At the HSE06 on r2SCAN geometries level, a Ga atom (neighbours O at 1.85, 1.85, 1.93 and 1.96 Å; nearest metal In at 3.05 Å; 1.97 Å from the defect) at an O vacancy with one H 3.2 Å away (charge 0; as H on metal; the missing O was bonded to 1 In and 2 Ga; the metals nearest to the vacant site are In at 1.6 Å, Ga at 2.0 Å, Ga at 2.7 Å, Ga at 3.5 Å and In at 3.7 Å) in amorphous indium gallium oxide with an atomic In:Ga ratio of 1:1 (remark: a learned potential made the glass; this form is never the stable one in HSE06) shows an atomic s spin population ρ$_s$ in the PAW sphere of 0.007 electrons, a p spin population ρ$_p$ inside the atom's PAW sphere of 0.021 electrons and a d-orbital spin population in the atom's PAW sphere of 0.012 electrons.